r²SCAN+rVV10 predicts that a wurtzite Al0.67Sc0.33N (0001) film sandwiched between short-circuited RuO2-terminated SrRuO3(001) electrodes (8 cation planes thick, ordered alloy with zigzag chains of the rarer cation, cubic perovskite SrRuO3 strained to fit the film, single domain, planes counted from the interface that the polarization points away from) (remark: not checked against measurements; the electrode is strained by up to 6.2%; an electrode reconstructed; an interface reacted) has an out-of-plane polar cation-anion offset in cation plane 7 of 0.44 Å and an out-of-plane polar cation-anion offset in cation plane 8 of 0.24 Å.
PBEsol on r²SCAN+rVV10 geometries predicts that Te-substituted anatase TiO2 (1 Te on Ti sites per 16 formula units) (stress-free, space group C2, the ideal anatase cell's axes a ≤ b) (remark: this method missed its lab check; functionals give different space groups) has an optical permittivity along a of 7.38, an optical permittivity along b of 7.38 and an optical permittivity along c of 6.65.
r²SCAN gives the recoil ejection of HfF from the surface of fluorinated monoclinic HfO2(001), with 7.6 bridging F per nm² (kick along the outward normal to the group HfF as a whole with ligands that it shared with its neighbours, which has 4 Hf-O, 1 Hf-F and 1 F-Hf bonds to the surface and whose Hf lies 1.13 Å below the highest atom, 1.06 nm² cell at 0 K) (remark: on a coarse k-mesh that may miss the band edges) a calculated band gap of the slab (before the kick) of 4.82 eV.
transition-state theory with Eckart tunneling on ωB97M-V//ωB97X-D3(BJ) gives the gas-phase reaction HfCpCl3 + SiH(OSiH3)3 → HfHCpCl2 + SiCl(OSiH3)3 (second reactant: a molecular model of a hydride; surface modeled: silica) (remark: not checked against measurements; another of the model's groups binds in the highest saddle, which may lie too low) a log10 of the reaction probability per collision (100 °C, high-pressure limit) of -17.8, a log10 of the reaction probability per collision (200 °C, high-pressure limit) of -15.8, a log10 of the reaction probability per collision (300 °C, high-pressure limit) of -14.4 and a log10 of the reaction probability per collision (400 °C, high-pressure limit) of -13.5.
LAK on r²SCAN geometries gives an O atom (bonded to 1 Ga and 3 Zn; 3.80 Å from the defect) at interstitial H (charge +1; as a hydroxyl; nearest metals Zn at 2.4 Å, Zn at 2.5 Å, Zn at 2.5 Å, Zn at 2.6 Å and Ga at 2.8 Å) in amorphous In-Ga-Zn oxide (In:Ga:Zn = 1:3:6) (remark: such values missed their lab check; a learned potential made the glass) a quadrupole coupling C_Q of ¹⁷O of 2.29 MHz.
r²SCAN predicts that a Va_{O} center in beta-Ga2O3 in C2/m, monoclinic (charge 0, on the O site with 3 Ga at 1.84 to 1.94 Å, atom: Ga with 3 O at 1.88 to 1.93 Å and 1 Ga at 2.51 Å, 1.6 Å from the defect) (remark: the vacancy's electrons may be shared out unevenly) has a Bader charge of Ga (ground state) of 1.32 e and a change in the Bader charge of Ga (from the perfect crystal) of -0.59 e.
transition-state theory on HSE06-D3(BJ)//r²SCAN+rVV10 gives tetrakis(dimethylamido)hafnium adsorbed on a full inhibitor layer of aniline (bound by aniline + OH* → C6H6N* + H2O; 4.5 per nm²), less one molecule per cell, on amorphous Al2O3 with 7.2 OH per nm² (1.11 nm² cell, gas at 10 Pa) (remark: not checked against measurements; one patch of a glass that a learned potential made; the slab has a lower form; with estimated vibrations) a log10 of the equilibrium fractional coverage by the intact molecule, ignoring reactions (250 °C) of -8.0.
r²SCAN on r²SCAN+rVV10 geometries predicts that a Cl atom (in ClSi; bonded to Si) of reacted Si2Cl6 (split into Cl3Si2 (on Co) and 3 × Cl (on Co)) on clean (0001) surface of cobalt (adsorbed at a surface density of 1.19 × 10¹⁴ per cm²) (remark: other products may be lower) has a Bader charge of Cl (ground state) of -0.72 e, a Bader charge of Cl (with the core hole, counting its charge) of -0.07 e and an adsorbate's gain of Bader electrons with the core hole (which overstates the charge transfer) of 0.97.
r²SCAN+rVV10 predicts that single K atom on S-deficient freestanding monolayer GaS, one S atom removed from the top surface (remark: this method missed its lab check) has a binding energy (at its deepest site, against the free atom, positive if bound) of 2.34 eV, an energy relative to bulk K (at its deepest site) of -1.42 eV and an energy relative to an adatom on the pristine sheet (at its deepest site) of -1.06 eV.
r²SCAN + defect scattering theory predicts that a Va_{Lu} center in orthorhombic LuSi in Cmcm, orthorhombic (remark: not checked against measurements) has a residual resistivity in the dilute limit (averaged over directions) of 43.5 μΩ cm per at.%, a residual resistivity in the dilute limit (along a) of 69.0 μΩ cm per at.%, a residual resistivity in the dilute limit (along b) of 50.3 μΩ cm per at.% and a residual resistivity in the dilute limit (along c) of 11.2 μΩ cm per at.%.
r²SCAN+rVV10 gives Zn-V co-doped wurtzite AlN with 4.17% Zn and 2.08% V on the cation sites (zero pressure, one Al45Zn2VN48 SQS) a density of 3.422 g/cm³, an effective polar phonon frequency (perpendicular to c) of 657 cm-1 and an effective polar phonon frequency (along c) of 599 cm-1.
CCSD(T)//PBE0-D3(BJ) gives the gas-phase reaction Al(CH3)ClI → AlCl + CH3I (remark: not checked against measurements) a reaction enthalpy at 298 K of 256.2 kJ/mol.
RPBE//rev-vdW-DF2 predicts that *Ta(CH3)3Cl2 + *SiI3 → *Ta(CH3)3Cl + *SiClI3 on Si-terminated TaSi2(10-12) has an activation barrier from the separately adsorbed reactants of 1.80 eV.
transition-state theory on rev-vdW-DF2//r²SCAN+rVV10 predicts that the reaction H2 → H* + H* (on the surface's metal atoms) on bare tetragonal W2N(001), of the β-Mo2N type (10 Pa gas pressure, 1.46 nm² cell) (remark: r2SCAN+rVV10 missed its lab check on barriers; assumes that the H is carried off; its electronic state is in doubt; the adsorbed molecule has a nearly broken bond; the slab has a lower form) has a log10 of the net rate per site in s⁻¹, ignoring competing reactions (150 °C) of 5.3, a log10 of the net rate per site in s⁻¹, ignoring competing reactions (250 °C) of 5.2, a log10 of the net rate per site in s⁻¹, ignoring competing reactions (350 °C) of 5.2 and a log10 of the net rate per site in s⁻¹, ignoring competing reactions (450 °C) of 5.1.
optB88-vdW//rev-vdW-DF2 predicts that loss of one H atom from adsorbed CH3C(CH2)NH2 to the surface, forming CH2C(CH2)NH2* and H*, on Al-terminated CuAl2(001) (θ phase) (remark: not checked against measurements) has a reaction energy (each species adsorbed separately) of 0.60 eV.
CCSD(T)//PBE0-D3(BJ) gives the gas-phase reaction SnH3(NHtBu) → SnH2 + tBuNH2 (remark: not checked against measurements) a reaction enthalpy at 298 K of 66.5 kJ/mol.
RPBE//rev-vdW-DF2 gives Ta(NH)I4_ads → Ta(HI)NI3_ads on TaN(10-11) (ε phase, N surface termination) (remark: this method puts whole depositions too far uphill) a reaction energy (each species adsorbed separately) of 1.93 eV.
CCSD(T)//ωB97X-D3(BJ) predicts that the gas-phase ion-pair formation e⁻ + In(vinyl)3 → In(vinyl)2⁺ + C2H3⁻ + e⁻ (remark: not checked against measurements) has a thermochemical threshold energy at 0 K of 8.45 eV.
PBEsol on r²SCAN+rVV10 geometries predicts that the 8-formula-unit CaTiO3 perovskite supercell with 3 Zr substituted for Ti (one SQS realization, zero-stress geometry, s.g. P1, a ≤ b ≤ c in pseudocubic notation) (remark: not checked against measurements) has a mean Born effective charge of Ca along a of 2.39 e, a mean Born effective charge of Ca along b of 2.44 e, a mean Born effective charge of Ca along c of 2.45 e, a mean Born effective charge of Zr along a of 5.97 e, a mean Born effective charge of Zr along b of 6.11 e and a mean Born effective charge of Zr along c of 6.40 e.
HSE06 on r²SCAN geometries predicts that a Zn atom (bonded to 4 O; 3.32 Å from the defect) at an O vacancy holding one H (charge -1; as H on metal; the missing O was bonded to 1 Ga and 3 Zn; nearest metals Zn at 1.4 Å, Zn at 1.9 Å, Zn at 2.0 Å, Ga at 2.3 Å and Zn at 3.3 Å) in amorphous Ga-Zn oxide (Ga:Zn = 1:5) (remark: such values missed their lab check; a learned potential made the glass; it may ionize in a larger cell; metals trap two of the electrons, and in HSE06 such forms are almost never as stable as charge +1) has a quadrupole coupling C_Q of ⁶⁷Zn of 20.1 MHz.
rev-vdW-DF2//r²SCAN+rVV10 gives the reaction GeCl2(g) → GeCl2* (addition to dangling bonds; the Ge atom bridges the two sites) at the two atoms of one dimer (bare Si and bare Si) on otherwise H-saturated Si(001)(2×1) (surface cell area 2.36 nm²) (remark: not checked against measurements) a reaction energy (from the separated reactants to the product) of -1.49 eV.
RPBE on rescaled r²SCAN geometries predicts that the Al-N pair (Al on Ir's site and interstitial N) in Ir in Fm-3m (108-site supercell) (remark: not checked against measurements; the interaction reaches far, so further shells and periodic images may matter; only an order of magnitude, with no vibrational entropy) has a log10 of the equilibrium pairing constant (the pairs' concentration over the product of the lone atoms', all per host atom, in dilute solution at 100 °C) of 6.9 and a log10 of the equilibrium pairing constant (the pairs' concentration over the product of the lone atoms', all per host atom, in dilute solution at 400 °C) of 4.1.
r²SCAN+rVV10 gives one Ti atom on a free-standing h-BN sheet, one layer thick, with a 21.8° grain boundary built from 5-7 dislocation cores with N-N bonds (at the global energy minimum) a height above the sheet's mid-plane of 1.59 Å, a Bader charge of Ti of 1.33 e, a Hirshfeld moment of Ti of 1.64 μB, a net spin moment of 2 μB, a shortest Ti-N distance of 1.91 Å and a shortest Ti-B distance of 2.37 Å.
r²SCAN ΔSCF on r²SCAN+rVV10 geometries predicts that a surface Cu atom (bonded to 9 Cu, and to Br and Sn of the adsorbate; level with the adsorbate-free surface's top heavy atom; one of 2 alike) beside reacted SnBr4 (split into Br2Sn (on Cu) and 2 × Br (on Cu)) on clean (111) surface of copper (adsorbed at a surface density of 1.14 × 10¹⁴ per cm²) (remark: its lab check passed, but had no case like this; other products may be lower) has a core-level Cu 2p3/2 binding energy (from the Fermi level, calibrated to one measured line) of 932.79 eV, a core-level Cu 2p3/2 binding-energy shift (relative to the substrate's own line) of -0.01 eV, an initial-state part of the Cu 2p3/2 shift (relative to the substrate's own line) of -0.17 eV and a final-state (screening) part of the Cu 2p3/2 shift (relative to the substrate's own line) of 0.16 eV.